DFT results

With PBE, we obtain for GaFe₈Nb₃ [P3m1, No. 156] a cell volume per atom of 13 Å^3/atom.
With PBE, we obtain for WV2CrN4 [P-3m1] a density of 9.151 g/cm3, a ⟨dNN⟩ of 2.074 angstrom, a lattice parameter a of 2.767 angstrom, a c-axis length of 10.77 angstrom and a mean distance between the vanadium site and the 6 closest atoms of 2.063 angstrom.
With HSEsol, we obtain for a sheet of MnPS3 (remark: not the ground state) a net magnetization of 1.0 μ_B/atom.
With PET-OMat-S (machine-learned potential), we obtain for InGaNAs [R3m] an elastic stiffness c44 of 25.48 GPa.
With LAK, we obtain for GaAl₃N₄ [Pm3̄m, No. 221] (+1.5% (001) biaxial strain) a cell volume per atom of 9 Å^3/atom.
With PBEsol, we obtain for AlGaW₆ [Pm3̄, No. 200] a cell volume per atom of 15 Å^3/atom.
Calculations on TiTaCoAl5 [P4/mmm] with SevenNet-l3i5 (machine-learned potential) yield an incompressibility of 125 GPa.
Calculations on HgNCl [P2₁/c, No. 14] (pressure: 4 GPa) with PW91 yield a me* of 0.40 mₑ.
With LDA, we obtain for GeWO5 [Pmma] (+1.5% uniaxial strain along [100], other dimensions held) an E_strained − E_unstrained of 3.144 meV per atom and a tension-positive uniaxial stress of 6.156 GPa.
Calculations on In₆PAs₅ [Cm, No. 8] (-4.5% (100) biaxial strain) with PBEsol yield a cell volume per atom of 27 Å^3/atom.
With r2SCAN, we obtain for Al₉CuAgIr [P4mm, No. 99] a calculated band gap of 0.0 eV.
With PET-OMat-S (machine-learned potential), we obtain for SnCd₃S₄ [Cmmm, No. 65] (remark: without LO-TO splitting) an ω_max(Γ) of 236 cm-1.
Calculations on alpha-cristobalite silica (under +2.25% shear between [110] and [001]) with PBEsol yield a ⟨dNN⟩ of 1.618 angstrom, a shortest Si–X distance (X in the first shell) of 1.616 angstrom and a maximum distance from Si to its first-shell neighbors of 1.622 angstrom.
Calculations on In₆GeS [P6̄m2, No. 187] (pressure: 2 GPa) with LDA yield a cell volume per atom of 27 Å^3/atom.
With PBEsol, we obtain for SnCd₈SiGe₂ [I4/mmm, No. 139] an electronic density of states near the Fermi level (within about 0.4 eV) of 0.248 states/eV per atom.
Calculations on AlScGaInO₆ [R3, No. 146] with WC yield a cell volume per atom of 11 Å^3/atom.